DFT results

ScV2Fe9 (R-3m) | r²SCAN | magnitude of CQ(V) 0.981 MHz | highest nuclear quadrupole resonance frequency of vanadium 0.210 MHz
tetragonal IrCoBiO6 (P42nm) | r2SCAN+U | magnitude of CQ(Co) 111 MHz | highest nuclear quadrupole resonance frequency of cobalt 23.9 MHz
hexagonal Ga6In2Mg (P6/mmm) | r²SCAN | magnitude of CQ(In) 26.9 MHz | highest nuclear quadrupole resonance frequency of indium 4.48 MHz | Vzz at the Ga nucleus 9.50 ×10²¹ V/m² | quadrupole asymmetry parameter for gallium 0.17 | magnitude of CQ(Ga) 39.3 MHz | highest nuclear quadrupole resonance frequency of gallium 19.7 MHz
orthorhombic Hf3AsN (Cmcm) | r²SCAN | magnitude of CQ(N) 1.01 MHz | highest nuclear quadrupole resonance frequency of nitrogen 0.940 MHz
KNaCeF6 (P-3) | r²SCAN | magnitude of CQ(Na) 4.16 MHz | highest nuclear quadrupole resonance frequency of sodium 2.08 MHz | Vzz at the Ce nucleus -10.0 ×10²¹ V/m² | quadrupole asymmetry parameter for cerium 0.00
tetragonal Au2BaBr8 (I422) | r2SCAN+rVV10 | magnitude of CQ(Br) 445 MHz | highest nuclear quadrupole resonance frequency of bromine 224 MHz
tetragonal GaMnCuTe4 (P4122) | r2SCAN+rVV10 | magnitude of CQ(Mn) 2.13 MHz | highest nuclear quadrupole resonance frequency of manganese 0.638 MHz | Vzz at the Ga nucleus -0.87 ×10²¹ V/m² | quadrupole asymmetry parameter for gallium 0.30 | magnitude of CQ(Ga) 3.60 MHz | highest nuclear quadrupole resonance frequency of gallium 1.83 MHz
Pd3PtIn2Te6 (P-3m1) | r2SCAN+rVV10 | magnitude of CQ(In) 47.7 MHz | highest nuclear quadrupole resonance frequency of indium 7.95 MHz | Vzz at the Te nucleus 6.52 ×10²¹ V/m² | quadrupole asymmetry parameter for tellurium 0.99
LaCu3In2 (Cmmm) | r²SCAN | magnitude of CQ(In) 91.9 MHz | highest nuclear quadrupole resonance frequency of indium 15.3 MHz
Nb2CrMn (P4/mmm) | r²SCAN | magnitude of CQ(Cr) 2.08 MHz | highest nuclear quadrupole resonance frequency of chromium 1.04 MHz | Vzz at the Mn nucleus 0.87 ×10²¹ V/m² | quadrupole asymmetry parameter for manganese 0.00 | magnitude of CQ(Mn) 6.95 MHz | highest nuclear quadrupole resonance frequency of manganese 2.09 MHz
tetragonal WRb2I2Br4 (I4/mmm) | r2SCAN+U+rVV10 | magnitude of CQ(Br) 196 MHz | highest nuclear quadrupole resonance frequency of bromine 101 MHz
orthorhombic BaSbO2Cl (Cmcm) | r²SCAN | magnitude of CQ(Sb) 396 MHz | highest nuclear quadrupole resonance frequency of antimony 117 MHz | Vzz at the O nucleus 6.85 ×10²¹ V/m² | quadrupole asymmetry parameter for oxygen 0.66 | magnitude of CQ(O) 4.24 MHz | highest nuclear quadrupole resonance frequency of oxygen 1.19 MHz